Computed values

According to LAK on r2SCAN geometries, a Zn atom (neighbours O at 1.90, 1.95, 2.03 and 2.30 Å; H at 1.76 Å; nearest metal Ga at 2.90 Å; 1.76 Å from the defect) at interstitial H (charge 0; as H on metal; nearest metals Zn at 1.8 Å, In at 2.7 Å, In at 3.0 Å, Zn at 3.4 Å and Zn at 3.5 Å) in low-density non-crystalline InGaZnO4 (mass density 5.24 g/cm³) (remark: a learned potential made the glass; the isotropic part lacks core polarization; this form is never the stable one in HSE06) has an a_iso(⁶⁷Zn) of -42.7 MHz, a ⁶⁷Zn hyperfine principal value (smallest in magnitude) of -16.7 MHz, an intermediate-magnitude principal value of the ⁶⁷Zn hyperfine tensor of -48.6 MHz and a principal ⁶⁷Zn HFCC (largest in magnitude) of -62.8 MHz.
According to LAK on r2SCAN geometries, a Zn atom (neighbours O at 1.95, 1.96 and 2.20 Å; nearest metal Zn at 2.72 Å; 1.81 Å from the defect) with the most spin in its sphere at an O vacancy (charge +1; the missing O was bonded to 1 Ga and 3 Zn; nearest metals Zn at 1.8 Å, Zn at 2.1 Å, Zn at 2.3 Å, Ga at 2.7 Å and Zn at 2.9 Å) in amorphous multicomponent oxide with In, Ga and Zn cations in a mole ratio of 1:3:6 (remark: not checked against measurements; a learned potential made the glass; the isotropic part lacks core polarization; this form is never the stable one in HSE06) has an a_iso(⁶⁷Zn) of 349 MHz, a ⁶⁷Zn hyperfine principal value (smallest in magnitude) of 336 MHz, an intermediate-magnitude principal value of the ⁶⁷Zn hyperfine tensor of 340 MHz and a principal ⁶⁷Zn HFCC (largest in magnitude) of 372 MHz.